{"formula": "intermetallic Ru₃RhAl₄", "sg": "P4/mmm", "case": "(110) surface, 8.4 Å film", "xc": "r2SCAN+SOC", "remark": "doubtful: it includes the strain energy of another functional's geometry", "surface energy [J/m2]": 2.42}
{"formula": "Fe₃N₂ (iron nitride)", "sg": "Pnma", "case": "(001) surface, 11.0 Å film", "xc": "r²SCAN", "net moment [μB/atom]": 1.69}
{"formula": "CdPbBr₂I₂", "sg": "C2/m", "case": "neutral Cu at an interstitial site (Cuᵢ), 36-atom cell, from the pure elements", "xc": "vdW-DF2", "remark": "doubtful: it includes the strain energy of another functional's geometry", "defect formation energy [eV]": 2.11}
{"formula": "intermetallic WMn₂", "sg": "P6₃/mmc", "xc": "BLYP", "density of states within about 0.4 eV of the Fermi level [states/eV per atom]": 1.266}
{"formula": "ZrNiCuSi₂ (zirconium nickel copper silicide)", "sg": "I4̄m2", "case": "(100) surface, 3.7 Å film", "xc": "HISS+SOC", "density of states within about 0.2 eV of the Fermi level [states/eV per atom]": 0.266}
{"formula": "Be₂HgZnSe₄ (beryllium mercury zinc selenide)", "sg": "Cm", "case": "(010) surface, 9.7 Å film", "xc": "TASK", "ionization energy [eV]": 5.86}
{"formula": "Ca2AuGa", "sg": "Amm2", "case": "(010) surface, 8.2 Å film", "xc": "HSE", "work function [eV]": 3.07}
{"formula": "intermetallic NbMo₆", "sg": "R3̄", "case": "(101̄0) surface, 6.8 Å film", "xc": "HSE", "calculated band gap [eV]": 0.00}
{"formula": "In₆AlSb₇ (indium aluminum antimonide)", "sg": "I4̄m2", "case": "neutral missing Sb atom (v_{Sb}) (site 2 of 4), 28-atom cell", "xc": "r2SCAN+rVV10", "calculated gap between filled and empty levels [eV]": 0.000}
{"formula": "MgNa₄Si₂Se₆", "sg": "C2", "case": "neutral antisite Se on the Na sublattice (Se_{Na}) (site 1 of 4), 26-atom cell", "xc": "rSCAN", "net spin moment of the cell [μB]": 1, "largest spin moment on one atom [μB]": 0.403}
{"formula": "Mg₂Sc₂Ir₄B (magnesium scandium iridium boride)", "sg": "I4/mmm", "case": "C atom occupying a B lattice site (C_{B}), 1 in 4", "xc": "PET-OMat-S (machine-learned potential)", "substitution energy [eV]": 1.39}
{"formula": "PbMn₂Br₆ (lead manganese bromide)", "sg": "C2/m", "case": "2D form, 2 layers", "xc": "HISS", "largest spin moment on one atom [μB]": 4.698}